Computed values

| Formula | Theory | Breaking Mo-C bond distance at the TS [Å] | Imaginary frequency of the transition state (magnitude, rigid slab) [1/cm] | net Bader charge of the adsorbate at the transition state [e] | ΔZPE‡ (forward) [eV] |
|---|---|---|---|---|---|
| the reaction Mo(CO)6* → Mo(CO)5* + CO* on Mo(110) | rev-vdW-DF2 | 2.73 | 48 | -2.97 | 0.00 |